First-principles data

Compound & Space group & System & Functional & Remark & Surface energy σ [J m⁻²] \\
\hline
RhAg$_{8}$ (001) surface & I4/mmm & 4.1 Å film & N12 & doubtful: it includes the strain energy of another functional's geometry & 1.10 \\
ScPtIn$_{2}$ (001) surface & Cmcm & 11.4 Å film & PBEsol & - & 1.33 \\
Ti$_{4}$In (010) surface & Immm & 3.9 Å film & LDA & doubtful: it includes the strain energy of another functional's geometry & 2.01 \\
NaSnF$_{2}$Br (010) surface & P2$_{1}$/m & 8.1 Å film & LDA & doubtful: it includes the strain energy of another functional's geometry & 0.29 \\
SrLaPt2As2 & P-3m1 & (11-20) surface, 4.3 Å film & HSE06 & doubtful: it includes the strain energy of another functional's geometry & 1.00 \\
NbV$_{2}$C$_{2}$ (11$\bar{2}$0) surface & R$\bar{3}$m & 10.5 Å film & LDA & doubtful: it includes the strain energy of another functional's geometry & 3.69 \\
V$_{10}$Mo (001) surface & C2/m & 11.2 Å film & HISS & doubtful: it includes the strain energy of another functional's geometry & 3.06 \\
W$_{3}$Cr$_{2}$ (110) surface & P4/mmm & 8.6 Å film & r2SCAN & - & 3.49 \\